Simulation summary

AgInTe2O8 in C2/m
functional: HSE06 hybrid DFT
density: 4.812 g/cm³
mean distance to the nearest neighbour: 1.867 Å
lattice constant a: 9.083 Å
lattice constant b: 5.903 Å
lattice constant c: 7.824 Å
β of the conventional cell: 94.53 °

inverse Heusler Fe2CoGa
functional: r2SCAN meta-GGA
density: 8.502 g/cm³
mean distance to the nearest neighbour: 2.480 Å
lattice constant a: 5.726 Å
mean distance from the Fe site to its 8 nearest neighbours: 2.480 Å

Ru-Ga compound RuGa2 in I4/mmm
functional: r2SCAN meta-GGA
density: 9.519 g/cm³
mean distance to the nearest neighbour: 2.627 Å
lattice constant a: 3.186 Å
lattice constant c: 8.266 Å
mean distance from the Ga site to its 14 nearest neighbours: 2.815 Å

W-Mo-Ru compound WMoRu2 in I4/mmm
functional: r2SCAN meta-GGA
density: 13.66 g/cm³
mean distance to the nearest neighbour: 2.734 Å
lattice constant a: 3.920 Å
lattice constant c: 7.625 Å
mean distance from the Ru site to its 12 nearest neighbours: 2.747 Å